DFT results

Mo(110)-(2×1) with 0.5 ML of O in threefold hollow sites, surface Mo atom (bonded to 2 O and 10 Mo, and to I of the adsorbate; 1.0 Å below the adsorbate-free surface's top heavy atom; one of 2 alike) beside reacted SiH2I2 (split into SiH2 (on O) and 2 × I (on Mo)), coverage 0.89 per nm²; r2SCAN on r2SCAN+rVV10 geometries (remark: other products may be lower); Bader atomic charge q(Mo) in the electronic ground state 0.55 e; Bader charge on Mo in the core-hole state, including the charge of the hole 0.12 e; range of initial-state Mo 3d5/2 core-level shifts among like atoms (max − min) 0.07 eV